Simulation summary

Compound, Symmetry, System, Theory, Shortest Ga–Ga distance [Å]
ordered Zn8GaSe1.5S3Te4.5, P1, dopants close together, DFT (PBEsol), 3.561